{"compound": "ZrNbSe₂Te₂", "space_group": "P3̄m1, No. 164", "system": "fixed ZrTiSe₂Te₂ cell", "method": "PBEsol+DMFT", "largest persistent d-electron local moment in the paramagnet [μ_B]": 0.356, "largest instantaneous d-electron local moment [μ_B]": 1.740, "quasiparticle mass enhancement": 1.205}
{"compound": "Co₂Fe₂Ni₃", "space_group": "Cm, No. 8", "method": "PBEsol+DMFT", "largest persistent d-electron local moment in the paramagnet [μ_B]": 2.209, "largest instantaneous d-electron local moment [μ_B]": 2.573}
{"compound": "Ti3Se4", "space_group": "C2/m", "system": "-0.75% uniaxial strain along [001]", "method": "PBEsol+DMFT", "largest persistent d-electron local moment in the paramagnet [μ_B]": 0.529, "largest instantaneous d-electron local moment [μ_B]": 1.606, "quasiparticle mass enhancement": 1.425}
{"compound": "ZnCoO₂", "space_group": "Pmmm, No. 47", "method": "PBEsol+DMFT", "largest persistent d-electron local moment in the paramagnet [μ_B]": 2.868, "largest instantaneous d-electron local moment [μ_B]": 2.890}
{"compound": "Fe₁₃Ge₃", "space_group": "Pm3̄m, No. 221", "system": "-1.5% [110] uniaxial strain", "method": "PBEsol+DMFT", "largest persistent d-electron local moment in the paramagnet [μ_B]": 2.415, "largest instantaneous d-electron local moment [μ_B]": 2.649}
{"compound": "TaRu", "space_group": "P4/mmm", "method": "PBEsol+DMFT", "largest persistent d-electron local moment in the paramagnet [μ_B]": 0.103, "largest instantaneous d-electron local moment [μ_B]": 1.502, "quasiparticle mass enhancement": 1.079}
{"compound": "Co5AlCu", "space_group": "I4mm", "method": "PBEsol+DMFT", "largest persistent d-electron local moment in the paramagnet [μ_B]": 0.941, "largest instantaneous d-electron local moment [μ_B]": 1.647, "quasiparticle mass enhancement": 2.309}
{"compound": "Sc₄IrCo", "space_group": "P4/mmm, No. 123", "method": "PBEsol+DMFT", "largest persistent d-electron local moment in the paramagnet [μ_B]": 0.401, "largest instantaneous d-electron local moment [μ_B]": 1.455, "quasiparticle mass enhancement": 1.214}
{"compound": "omega-phase Ti", "system": "-0.5% [0001] uniaxial strain", "method": "PBEsol+DMFT", "largest persistent d-electron local moment in the paramagnet [μ_B]": 0.160, "largest instantaneous d-electron local moment [μ_B]": 1.695, "quasiparticle mass enhancement": 1.214}
{"compound": "Ni₂AuIn₂", "space_group": "P3m1, No. 156", "method": "PBEsol+DMFT", "largest persistent d-electron local moment in the paramagnet [μ_B]": 0.063, "largest instantaneous d-electron local moment [μ_B]": 0.963, "quasiparticle mass enhancement": 1.260}
{"compound": "LaYTi₂O₆", "space_group": "P4/mmm, No. 123", "system": "fixed LaYSc₂O₆ cell", "method": "PBEsol+DMFT", "largest persistent d-electron local moment in the paramagnet [μ_B]": 0.256, "largest instantaneous d-electron local moment [μ_B]": 1.313, "quasiparticle mass enhancement": 1.415}
{"compound": "NiAs-type NbS", "space_group": "P6₃/mmc, No. 194", "method": "PBEsol+DMFT", "largest persistent d-electron local moment in the paramagnet [μ_B]": 0.123, "largest instantaneous d-electron local moment [μ_B]": 1.688, "quasiparticle mass enhancement": 1.117}
{"compound": "TiMnRh₂", "space_group": "P4/mmm, No. 123", "method": "PBEsol+DMFT", "remark": "not the ground state", "largest persistent d-electron local moment in the paramagnet [μ_B]": 3.710, "largest instantaneous d-electron local moment [μ_B]": 3.850}
{"compound": "BaCr2O5", "space_group": "Pmmn", "system": "+1.5% uniaxial strain along [001]", "method": "PBEsol+DMFT", "largest persistent d-electron local moment in the paramagnet [μ_B]": 1.923, "largest instantaneous d-electron local moment [μ_B]": 2.290}
{"compound": "MgCdCoAs₂O₈", "space_group": "P1, No. 1", "system": "+1.6% (001) biaxial strain", "method": "PBEsol+DMFT", "largest persistent d-electron local moment in the paramagnet [μ_B]": 2.893, "largest instantaneous d-electron local moment [μ_B]": 2.914}
{"compound": "Fe₄Pt₃Ni", "space_group": "Pmmm, No. 47", "method": "PBEsol+DMFT", "largest persistent d-electron local moment in the paramagnet [μ_B]": 2.518, "largest instantaneous d-electron local moment [μ_B]": 2.773}